Calculated properties

## bare Mo(110), surface Mo atom (bonded to 10 Mo, and to F of the adsorbate; level with the adsorbate-free surface's top heavy atom; one of 3 alike) beside adsorbed atomic F, coverage 0.89 per nm²
PBEsol ΔSCF on r2SCAN+rVV10 geometries results
remark: its lab check passed, but had no case like this
molybdenum 3d5/2 electron binding energy below the Fermi level after calibration against a single experimental peak: 227.81 eV
XPS chemical shift of Mo 3d5/2 from the substrate component: -0.09 eV